a single Co adatom on Mo(110) with Cu in a quarter of its top layer was studied in r²SCAN+rVV10 (remark: functionals disagree on its spin; the added element's arrangement is assumed), where its shortest distance to an Cu atom at the transition state of the lowest-barrier hop equals 2.31 Å, its elevation above the unadsorbed surface's outermost atom at the activated state of the easiest hop equals 1.80 Å, its Bader charge at the transition state of the lowest-barrier hop equals -0.06 e and its magnitude of the Hirshfeld atomic spin population N↑ − N↓ of the adatom at the easiest hop's saddle point equals 2.22 Bohr magnetons. Within r²SCAN+rVV10, a single Sn atom adsorbed on Cu(111) is found to have a shortest distance to an Cu atom at the transition state of the lowest-barrier hop of 2.52 Å, an elevation above the unadsorbed surface's outermost atom at the activated state of the easiest hop of 2.08 Å, a Bader charge at the transition state of the lowest-barrier hop of 0.37 e and a magnitude of the Hirshfeld atomic spin population N↑ − N↓ of the adatom at the easiest hop's saddle point of 0.00 Bohr magnetons.